1. amorphous phase of InGaZnO4 (270 K/ps quench), O atom (bonded to 2 Ga and 1 Zn; 3.02 Å from the defect) at interstitial H (charge -1; as H on metal; nearest metals Zn at 1.7 Å, In at 1.9 Å, Zn at 2.6 Å, Ga at 2.8 Å and Ga at 3.0 Å): DFT-r2SCAN (remark: such values missed their lab check; a learned potential made the glass; usually not the lowest form at this charge) C_Q (e²qQ/h) of ¹⁷O 5.09 MHz, quadrupolar asymmetry 0.64